| compound | space group | case | method | result |
|---|---|---|---|---|
| niobium titanium chromium nitride (Nb2TiCrN4) | Imma, no. 74 | - | SevenNet-l3i5 (machine-learned potential) | min. optical phonon freq. at Γ (imag. as negative) -169.6 cm⁻¹ |
| zirconium titanium cobalt silicide (Zr2TiCo2Si3) | Cmc2_1, no. 36 | +2% biaxial strain in the (001) plane, other dimensions held | r²SCAN | mean nearest-neighbour distance 2.446 Å; smallest first-neighbour distance of silicon 2.265 Å; longest center-to-vertex distance in the Si coordination polyhedron 3.037 Å |
| cesium lead mercury chloride (Cs2PbHgCl6) | Fm-3m, no. 225 | -2.4% uniaxial strain along [111] | HSE06 | calculated band gap Eg 2.21 eV |
| scandium nickel tantalum oxide (ScNi2TaO6) | R3, no. 146 | - | r²SCAN | calculated band gap Eg 2.50 eV |